{"formula": "otherwise Br-covered Si(001)-2×1", "case": "reaction Si2H6(g) → SiH3* + SiH3* (dissociative adsorption) at the two atoms of one dimer (bare Si and bare Si), 2.36 nm² cell", "xc": "r²SCAN+rVV10", "Si–Si interatomic distance in the product geometry, shorter of the two new bonds [Å]": 2.36, "product r(Si–Si), max of 2 new bonds [Å]": 2.36}